Formula; System; Functional; Remark; Result
Al on Hf's site in a stack of monoclinic HfO2(010) between TiN(001) electrodes with 7.5 more O per nm²; 3.4 Å from the electrode's outer plane at interface 1, in the monoclinic HfO2, at a site bonded to 7 O, 9.4×10¹³ per cm²; DFT-PBEsol; "one site in one model; the defect moves or rebonds away from this site; includes a wider rearrangement of the stack; not checked against measurements"; ΔH_f at the electrode Fermi level vs. fcc Al and hcp Hf 2.51 eV
amorphous Al2O3 MIM capacitor with (110)-oriented Mo electrodes, 6.2 added O atoms per nm² and one Mo replaced by Si; in the electrode's outer plane at interface 1, at a site bonded to 6 Mo + 3 O, 8.9×10¹³ per cm²; LAK; "one site in one model; not checked against measurements"; formation energy at the electrode's Fermi level (against Si and bcc Mo) -0.01 eV
V_O in TiN(001)/m-ZrO2(010)/TiN(001) with 5.5 additional O/nm²; 7.1 Å from the electrode's outer plane at interface 1, in the monoclinic ZrO2, at a site bonded to 4 Zr, 9.2×10¹³ per cm²; DFT-r2SCAN; "one site in one model; includes a wider rearrangement of the stack; a lone defect's would differ; not checked against measurements"; "defect formation energy at the electrode Fermi level, referenced to O2 molecules 6.16 eV; E_scav of this O onto an interior N site of the electrode, that N pushed towards or into the interface (negative = favourable) 5.29 eV; scavenging energy for moving this site's O into an existing N vacancy in the electrode (negative = favourable) 1.30 eV; interface segregation energy of O from this site, nearer interface (negative if favourable) 4.23 eV"